First-principles data

## Co2PtCu2 in Immm, (110) surface, 6.3 Å film
r2SCAN meta-GGA results
surface energy per unit area: 1.62 J/m2

## GaAl₂PAs₂ (100) surface in #71, 3.6 Å film
r2SCAN meta-GGA results
surface energy per unit area: 0.40 J/m2

## YPd₂Ga (100) surface in #62, 10.9 Å film
HSE06 hybrid DFT results
remark: doubtful: it includes the strain energy of another functional's geometry
surface energy per unit area: 1.51 J/m2

## PtAu₄Cu₅ (101) surface in #123, 11.0 Å film
PET-MAD-S 1.6 (machine-learned potential) results
surface energy per unit area: 1.42 J/m2